First-principles data

Within rev-vdW-DF2, CuGeIn2O5 [P3m1] is found to have a reflectivity R(λ = 589 nm) of 19.67 %, a refractive index at a wavelength of 589 nm of 2.244, an extinction coefficient κ (λ = 589 nm) of 0.806, a refractive index at a wavelength of 193 nm of 1.880 and an extinction coefficient κ (λ = 193 nm) of 1.357.
Within HSE, Cd2 S1 Se2 Zn1 [Cmc2₁] (under uniaxial strain of -1.2% in the [100] direction) is found to have a computed lowest direct bandgap of 1.958 eV, an energy difference ΔE with respect to the unstrained lattice of 0.774 meV per atom and a uniaxial normal stress (compression negative) of -0.710 GPa.
Within HSE, In1 K2 Sb2 Tl1 [Cm] is found to have an average volume per atom of 37.5 Å³/atom.
Within HSE, ordered ScNbFeSi₀.₅Ge₁.₅ [Cm] (-1.5% (100) biaxial strain) is found to have an average volume per atom of 15.4 Å³/atom.
Within GGA-PBEsol, K2PdMg2Cl8 [C2/m] is found to have an avg. NN distance at the Mg site (2 neighbors) of 2.391 Å.
La4 O7 Pd1 [C2/m] (-4.5% axial strain along [100] at fixed cross-section) was studied in r²SCAN, where its orientationally averaged effective hole mass (harmonic average) equals 1.992 m_e, its energy difference ΔE with respect to the unstrained lattice equals 27.54 meV per atom and its uniaxial normal stress (compression negative) equals -13.00 GPa.
Cr1 Rh1 Te1 [Cmcm] (under 4 GPa) was studied in HSE06+D3(BJ), where its average volume per atom equals 17.3 Å³/atom.
SrCu3InS4 [Ama2] was studied in GGA-PBEsol, where its conduction-band effective mass equals 0.19 m_e.
Within MACE-MPA-0 (machine-learned potential), Ni2 Si3 Ti1 Zr2 [Cmc2₁] is found to have an average volume per atom of 15.0 Å³/atom.
Ag2 Cl6 Te1 [R3] (R3-type order, 33% pairs of dissimilar atoms) was studied in SCAN (remark: doubtful: it includes the strain energy of another functional's geometry), where its energy difference ΔE with respect to the R3̄ arrangement having 67% dissimilar-atom pairs equals 44.05 meV per atom.
As1 B1 Ga1 P1 [Pmm2] was studied in HLE16, where its computed lowest direct bandgap equals 1.105 eV.
Ga1 O8 Pb4 Ta1 [Cmmm] was studied in r²SCAN, where its conduction-band effective mass equals 0.37 m_e.